Simulation summary

With PBEsol on r²SCAN+rVV10 geometries, we obtain for a free-standing (100) film of 6 cation layers cut from polar orthorhombic (Pca21) Hf0.5Zr0.5O2 (polar axis c, Hf and Zr in alternate planes, 1×2 cell, bare, doped with 2 Dy for Hf and 1 O vacancy per 51 Å² cell, dopants in the outermost cation layer at the face with the lower vacuum level before doping) (remark: not checked against measurements; the doped film is only metastable) a solution energy per Dy, taking up bixbyite Dy2O3 and giving off monoclinic HfO2 of 0.092 eV per Dy and a dopant-induced change in the vacuum energy difference across the slab (surface with higher E_vac before doping minus the opposite surface) of 0.93 eV.